Simulation summary

## amorphous InGaZnO4, Zn atom (bonded to 4 O; to 5 O without the defect; 2.80 Å from the defect) at an O vacancy holding one H (charge +1; as H on metal; the missing O was bonded to 1 In, 1 Ga and 2 Zn; nearest metals Ga at 1.9 Å, In at 2.3 Å, Zn at 2.6 Å, Zn at 3.1 Å and In at 3.6 Å)
LAK on r²SCAN geometries results
remark: such values missed their lab check; a learned potential made the glass; includes a lasting rearrangement of the glass
C_Q (e²qQ/h) of ⁶⁷Zn: 30.0 MHz